Computed values

At the HISS level, W_Ga near the a-HfO2/a-InGa3Zn2O8 interface (within non-crystalline InGa3Zn2O8, 4.0 Å from interface no. 1) (remark: one site in one model; the glass itself may hold the carrier; includes a wider rearrangement of the stack; the same calculation in HSE06 missed its lab check) shows a (+3/+2) charge transition level above the VBM of amorphous InGa3Zn2O8 of 3.31 eV.
At the HISS level, O vacancy near the amorphous Al2O3/amorphous InGa3Zn2O8 interface (d = 3.9 Å from interface 2 into a-InGa3Zn2O8, first shell 2 Ga / 1 Zn) (remark: one site in one model; the glass itself may hold the carrier; a lower structure may be missing; the same calculation in HSE06 missed its lab check) shows a (+2/0) charge transition level above the VBM of amorphous InGa3Zn2O8 of 3.30 eV.